Calculated properties

Crystal, System, Theory, Remark, Energy change of reaction from isolated reactants to adsorbed products [eV]
a-HfO2 with a surface OH coverage of 6.7 per nm², "reaction AlMe3 → AlMe2* + Me* (AlMe3 = trimethylaluminium), 1.19 nm² surface unit cell", rev-vdW-DF2//r²SCAN+rVV10, not checked against measurements; one patch of a glass that a learned potential made, -1.40